Calculated properties

## Y2Sc5N7 [R-3m]
PBEsol results
lattice constant a: 3.243 Å
length of lattice vector c: 55.59 Å
ρ: 4.926 g cm⁻³
average nearest-neighbor distance: 2.280 Å

## GaTe, sheet
PBEsol results
lattice constant a: 4.065 Å
cell parameter along the b axis: 23.46 Å
average nearest-neighbor distance: 2.545 Å
vertical height h between the lowest and highest atoms: 5.455 Å
shortest Ga nearest-neighbour distance: 2.433 Å
longest Ga–neighbour distance in the first coordination sphere: 2.679 Å

## Ga4NPAs2 [I-4]
PBEsol results
lattice constant a: 5.330 Å
length of lattice vector c: 10.47 Å
ρ: 5.290 g cm⁻³
average nearest-neighbor distance: 2.152 Å
shortest P nearest-neighbour distance: 2.341 Å
longest P–neighbour distance in the first coordination sphere: 2.341 Å

## In5N2P2As [I-4m2], (001)-plane biaxial strain: -1%
PBEsol results
lattice constant a: 3.905 Å
length of lattice vector c: 27.93 Å
ρ: 5.762 g cm⁻³
average nearest-neighbor distance: 2.350 Å
shortest P nearest-neighbour distance: 2.496 Å
longest P–neighbour distance in the first coordination sphere: 2.500 Å

## BaZrAl4Ge4 [P2/m], (001)-plane biaxial strain: -1.5%
PBE results
lattice constant a: 6.916 Å
cell parameter along the b axis: 4.203 Å
length of lattice vector c: 7.536 Å
ρ: 4.753 g cm⁻³
average nearest-neighbor distance: 2.624 Å
shortest Ba nearest-neighbour distance: 3.125 Å

## NbV3O8 [P2/m]
PBEsol results
lattice constant a: 4.605 Å
cell parameter along the b axis: 2.909 Å
length of lattice vector c: 9.197 Å
ρ: 5.037 g cm⁻³
average nearest-neighbor distance: 1.910 Å
β (conventional cell): 90.62 deg

## EuZn2PAs [P3m1]
PBE results
lattice constant a: 4.170 Å
length of lattice vector c: 6.943 Å
ρ: 6.170 g cm⁻³
average nearest-neighbor distance: 2.604 Å
shortest As nearest-neighbour distance: 2.526 Å
longest As–neighbour distance in the first coordination sphere: 2.632 Å

## ordered BiBrCl0.5I1.5, ultrathin sheet
PBE results
lattice constant a: 7.597 Å
cell parameter along the b axis: 13.01 Å
average nearest-neighbor distance: 2.922 Å
vertical height h between the lowest and highest atoms: 3.817 Å

## MoGeSi [I4mm]
PBE results
lattice constant a: 3.278 Å
length of lattice vector c: 8.085 Å
ρ: 7.518 g cm⁻³
average nearest-neighbor distance: 2.637 Å
shortest Mo nearest-neighbour distance: 2.643 Å
longest Mo–neighbour distance in the first coordination sphere: 2.772 Å

## Ag2CoP2O7 [C2/c]
PBE+U results
lattice constant a: 16.94 Å
cell parameter along the b axis: 5.053 Å
length of lattice vector c: 9.122 Å
β (conventional cell): 116.1 deg

## InAl2N3 [P3m1], uniaxially strained by +2% along [11-20]
PBE results
lattice constant a: 3.253 Å
length of lattice vector c: 8.060 Å
ρ: 4.677 g cm⁻³
average nearest-neighbor distance: 1.935 Å
shortest Al nearest-neighbour distance: 1.871 Å
longest Al–neighbour distance in the first coordination sphere: 1.989 Å

## Co3Ni3Cd2C2 [P4mm]
PBE results
lattice constant a: 3.848 Å
length of lattice vector c: 7.693 Å
ρ: 8.773 g cm⁻³
average nearest-neighbor distance: 2.072 Å
shortest Ni nearest-neighbour distance: 1.920 Å
longest Ni–neighbour distance in the first coordination sphere: 1.947 Å

## BaCrSb2 [I4/mmm]
PBEsol results
lattice constant a: 4.308 Å
length of lattice vector c: 24.58 Å
ρ: 6.303 g cm⁻³
average nearest-neighbor distance: 2.979 Å

## CsAlH4 [I-4m2]
PBE results
lattice constant a: 7.240 Å
ρ: 2.261 g cm⁻³
average nearest-neighbor distance: 1.879 Å
smallest separation between any aluminum atom and another atom: 1.640 Å

## InAlO3 [R3c]
PBEsol results
lattice constant a: 5.153 Å
length of lattice vector c: 13.37 Å
ρ: 6.148 g cm⁻³
average nearest-neighbor distance: 1.938 Å
shortest Al nearest-neighbour distance: 1.898 Å
longest Al–neighbour distance in the first coordination sphere: 1.990 Å

## NaGdSSe [R3m], -1.5% biaxial strain in the (0001) plane
PBEsol results
lattice constant a: 3.994 Å
length of lattice vector c: 20.43 Å
ρ: 5.141 g cm⁻³
average nearest-neighbor distance: 2.813 Å
shortest Na nearest-neighbour distance: 2.921 Å
longest Na–neighbour distance in the first coordination sphere: 2.965 Å

## Ga5Al2SbAs6 [R3m], at 4 GPa
PBEsol results
lattice constant a: 3.983 Å
length of lattice vector c: 68.44 Å
ρ: 5.158 g cm⁻³
average nearest-neighbor distance: 2.424 Å
shortest As nearest-neighbour distance: 2.411 Å
longest As–neighbour distance in the first coordination sphere: 2.429 Å

## LiAgGeS3 [P2_1]
PBE results
lattice constant a: 6.830 Å
cell parameter along the b axis: 6.372 Å
length of lattice vector c: 6.909 Å
ρ: 3.591 g cm⁻³
average nearest-neighbor distance: 2.306 Å
β (conventional cell): 119.3 deg

## KH [Fm-3m]
PBEsol results
lattice constant a: 5.574 Å
ρ: 1.538 g cm⁻³
average nearest-neighbor distance: 2.787 Å
lab value: a = 5.708 Å (fcc), density 1.47 g/cm³ (B1)

## Pt5Ni3 [Cmm2]
PBE results
lattice constant a: 5.451 Å
cell parameter along the b axis: 7.620 Å
length of lattice vector c: 5.426 Å
ρ: 16.97 g cm⁻³
average nearest-neighbor distance: 2.627 Å

## TiNb3O8 [Immm], (001)-plane biaxial strain: -1%
r2SCAN results
lattice constant a: 5.881 Å
cell parameter along the b axis: 6.661 Å
length of lattice vector c: 6.906 Å
ρ: 5.581 g cm⁻³
average nearest-neighbor distance: 1.966 Å
shortest Ti nearest-neighbour distance: 1.929 Å

## Mg2CdZn3O6 [P3m1]
PBEsol results
lattice constant a: 3.296 Å
length of lattice vector c: 15.98 Å
ρ: 5.004 g cm⁻³
average nearest-neighbor distance: 1.988 Å

## ordered In0.5Ga0.5N [Cm], uniaxially strained by +0.5% along [010]
PBE results
lattice constant a: 12.57 Å
cell parameter along the b axis: 3.403 Å
length of lattice vector c: 8.038 Å
ρ: 6.375 g cm⁻³
average nearest-neighbor distance: 2.020 Å
shortest Ga nearest-neighbour distance: 1.960 Å

## ordered Ge0.5SiSn0.5C [P3m1], (0001)-plane biaxial strain: +0.75%
PBEsol results
lattice constant a: 3.518 Å
length of lattice vector c: 17.55 Å
ρ: 4.792 g cm⁻³
average nearest-neighbor distance: 2.094 Å
shortest C nearest-neighbour distance: 1.886 Å
longest C–neighbour distance in the first coordination sphere: 2.204 Å